DFT results

We ran DFT-r2SCAN on Sc$_{4}$Rh$_{7}$Ge$_{6}$ in Im$\bar{3}$m and found that its net magnetization is 0.00 μ_B/atom. When Bi$_{2}$GeTe$_{4}$ in R$\bar{3}$m is calculated with rev-vdW-DF2, the net magnetization is 0.00 μ_B/atom. We ran DFT-r2SCAN on CaCu$_{2}$ in P6/mmm and found that its net magnetization is 0.00 μ_B/atom. We ran DFT-r2SCAN on V2OsSi2 in P4/mbm and found that its net magnetization is 0.00 μ_B/atom.